## CsK3Na2Sb2 in P3m1
r²SCAN+rVV10 shifted to the HSE06 gap results
refractive index at 589 nm (across c): 3.61
refractive index at 589 nm (along c): 3.28

## C17H14ClNO5 in P-1
r²SCAN+rVV10 shifted to the HSE06 gap results
refractive index at 589 nm (at 60° from a): 1.64
refractive index at 589 nm (at 30° from a): 1.71
refractive index at 589 nm (at 22° from c): 2.00

## Fr2Sn(NH2)6 in P-3
r²SCAN shifted to the HSE06 gap results
refractive index at 589 nm (across c): 1.77
refractive index at 589 nm (along c): 1.72

## CaCr2(P2O7)2 in P1
r²SCAN+U shifted to the HSE06 gap results
refractive index at 589 nm (at 49° from c): 1.72
refractive index at 589 nm (at 50° from c): 1.74
refractive index at 589 nm (at 26° from b): 1.75